{"formula": "bare m-HfO2(-111) surface", "case": "Si atom (bonded to 2 H and 2 N, and to O of the surface) of intact adsorbed SiH2(NHtBu)2, adsorbate coverage of 0.76 per nm²", "xc": "HSE06 ΔSCF on r2SCAN+rVV10 geometries", "remark": "not checked against measurements; at best metastable, as a reacted form is lower", "core-level Si 2p3/2 binding-energy shift (relative to Si bonded to 2 H and 2 N in gaseous SiH2(NHtBu)2) [eV]": 0.59}